DFT-PBEsol gives Pd_4 cluster on α-cristobalite SiO2(101) with 4.9 single silanols per nm² (unreacted with the surface) (remark: the same calculation in r2SCAN+rVV10 missed its lab check; may include a change of the surface itself; the flat form isn't level) an energy of the heaped or upright form less the flat-lying form of -1.49 eV. r2SCAN ΔSCF on r2SCAN+rVV10 geometries gives a C atom (bonded to 3 H and C; C-C 1.53 Å; 0.6 Å above the adsorbate-free surface's top heavy atom) of intact adsorbed GaEt3 on bare a-InGaZnO4 (coverage 0.86 per nm²) (remark: not checked against measurements; one small patch, and a learned potential made the glass; partly dissociated, with a bond stretched by over 18%; at best metastable, as a reacted form is lower) a C 1s XPS chemical shift vs. C bonded to 3 H and one C in gaseous TEGa of -0.31 eV, an initial-state part of the C 1s shift (relative to C bonded to 3 H and C in gaseous GaEt3) of 0.88 eV and a final-state (screening) part of the C 1s shift (relative to C bonded to 3 H and C in gaseous GaEt3) of -1.19 eV.